Computed values

Crystal, Symmetry, Case, Theory, Remark, Result
Ta2NiSi2, C2/m, -, r2SCAN, -, shortest interatomic distance d_min 2.211 Å
Ti4NO, I41md, "(100) surface plane, 10.4 Å thick", HSE06, -, work function 3.57 eV
Na6MgSn2, C2/m, "(010) surface, 10.9 Å film", r2SCAN, -, E_surf 0.39 J/m²
In3GaAsSb3, R3m, "Pb incorporated on the In sublattice (next to 3 As and 1 Sb), 1-in-12 replacement", HSE06, -, substitution energy E_sub 1.05 eV
Cu6Zn, R-3, "(10-11) surface plane, 12.7 Å thick", BEEF-vdW, doubtful: it includes the strain energy of another functional's geometry, E_surf 1.53 J/m²
CaCuIn, P-62m, "(10-10) surface plane, 6.4 Å thick", r2SCAN, -, E_surf 0.93 J/m²
LiAuC2, P-6m2, "(11-20) surface plane, 13.1 Å thick", r2SCAN, -, ionization potential 6.03 eV
PdAgO2, C2/m, "neutral O-site vacancy (3-fold site), 24 atoms per supercell", r2SCAN, -, computed largest spacing between adjacent energy levels near the Fermi level 0.259 eV; computed energy separation between the highest filled and lowest empty states 0.259 eV